DFT results

PBEsol run on Al₃Y (#194), chlorine displaced off-center from the yttrium lattice site (remark: not checked against measurements) finished: formation energy relative to the most stable Cl site in the extreme Al-rich limit, where a native defect has zero formation energy = 0.00 eV, formation energy relative to the most stable Cl site in the extreme Y-rich limit, where a native defect has zero formation energy = 3.93 eV, formation energy relative to the most stable Cl site, at the midpoint of the chemical potential range = 1.90 eV
r2SCAN run on ZrAl (#63), chlorine displaced off-center from the aluminum lattice site (remark: not checked against measurements) finished: formation energy relative to the most stable Cl site in the extreme Zr-rich limit, where a native defect has zero formation energy = 0.00 eV, formation energy relative to the most stable Cl site in the extreme Al-rich limit, where a native defect has zero formation energy = 0.00 eV, formation energy relative to the most stable Cl site, at the midpoint of the chemical potential range = 0.00 eV
r2SCAN run on zirconium monosilicide (#63), Clᵢ (remark: not checked against measurements) finished: formation energy relative to the most stable Cl site in the extreme Zr-rich limit, where a native defect has zero formation energy = 4.89 eV, formation energy relative to the most stable Cl site in the extreme Si-rich limit, where a native defect has zero formation energy = 2.38 eV, formation energy relative to the most stable Cl site, at the midpoint of the chemical potential range = 2.94 eV
RPBE run on AuAl (P21/m), Cl on Al's site, the 2e Al site whose nearest neighbor is Au at 2.59 Å, cell with β = 92° (remark: not checked against measurements; may depend on the cell's size) finished: formation energy relative to the most stable Cl site in the extreme Au-rich limit, where a native defect has zero formation energy = 0.23 eV, formation energy relative to the most stable Cl site in the extreme Al-rich limit, where a native defect has zero formation energy = 1.95 eV, formation energy relative to the most stable Cl site, at the midpoint of the chemical potential range = 1.09 eV
PBEsol run on CuAl (#12), chlorine displaced off-center from the copper lattice site, the 2a Cu site, cell with β = 125° (remark: not checked against measurements) finished: formation energy relative to the most stable Cl site in the extreme Cu-rich limit, where a native defect has zero formation energy = 0.92 eV, formation energy relative to the most stable Cl site in the extreme Al-rich limit, where a native defect has zero formation energy = 0.75 eV, formation energy relative to the most stable Cl site, at the midpoint of the chemical potential range = 0.75 eV
r2SCAN run on Al₂Y (#227), chlorine displaced off-center from the aluminum lattice site (remark: not checked against measurements) finished: formation energy relative to the most stable Cl site in the extreme Al-rich limit, where a native defect has zero formation energy = 2.14 eV, formation energy relative to the most stable Cl site in the extreme Y-rich limit, where a native defect has zero formation energy = 0.00 eV, formation energy relative to the most stable Cl site, at the midpoint of the chemical potential range = 0.13 eV
r2SCAN run on calcium disilicide (#166), Clᵢ (remark: not checked against measurements; a host atom left its site as it relaxed) finished: formation energy relative to the most stable Cl site in the extreme Ca-rich limit, where a native defect has zero formation energy = 1.01 eV, formation energy relative to the most stable Cl site in the extreme Si-rich limit, where a native defect has zero formation energy = 1.03 eV, formation energy relative to the most stable Cl site, at the midpoint of the chemical potential range = 0.31 eV
PBEsol run on ruthenium monosilicide (#221), chlorine displaced off-center from the ruthenium lattice site (remark: not checked against measurements) finished: formation energy relative to the most stable Cl site in the extreme Ru-rich limit, where a native defect has zero formation energy = 1.94 eV, formation energy relative to the most stable Cl site in the extreme Si-rich limit, where a native defect has zero formation energy = 0.00 eV, formation energy relative to the most stable Cl site, at the midpoint of the chemical potential range = 0.39 eV
r2SCAN run on niobium trialuminide (Al₃Nb) (I4/mmm, no. 139), Al-site Cl, 4d Wyckoff site of Al, TiAl3 structure type, Pearson symbol tI8 (remark: not checked against measurements) finished: formation energy relative to the most stable Cl site in the extreme Al-rich limit, where a native defect has zero formation energy = 3.17 eV, formation energy relative to the most stable Cl site in the extreme Nb-rich limit, where a native defect has zero formation energy = 0.13 eV, formation energy relative to the most stable Cl site, at the midpoint of the chemical potential range = 0.98 eV
PBEsol run on tungsten silicide (#139), chlorine displaced off-center from the tungsten lattice site (remark: not checked against measurements) finished: formation energy relative to the most stable Cl site in the extreme W-rich limit, where a native defect has zero formation energy = 5.66 eV, formation energy relative to the most stable Cl site in the extreme Si-rich limit, where a native defect has zero formation energy = 0.00 eV, formation energy relative to the most stable Cl site, at the midpoint of the chemical potential range = 1.72 eV
r2SCAN run on Cu₃Al (#59), Clᵢ, with the a axis shorter than b (remark: not checked against measurements; a host atom left its site as it relaxed; may not be converged with the cell's size) finished: formation energy relative to the most stable Cl site in the extreme Cu-rich limit, where a native defect has zero formation energy = 2.32 eV, formation energy relative to the most stable Cl site in the extreme Al-rich limit, where a native defect has zero formation energy = 1.94 eV, formation energy relative to the most stable Cl site, at the midpoint of the chemical potential range = 2.05 eV
RPBE run on AuAl2 (Fm-3m), interstitial Cl (remark: not checked against measurements; a host atom left its site as it relaxed) finished: formation energy relative to the most stable Cl site in the extreme Au-rich limit, where a native defect has zero formation energy = 1.14 eV, formation energy relative to the most stable Cl site in the extreme Al-rich limit, where a native defect has zero formation energy = 1.36 eV, formation energy relative to the most stable Cl site, at the midpoint of the chemical potential range = 0.76 eV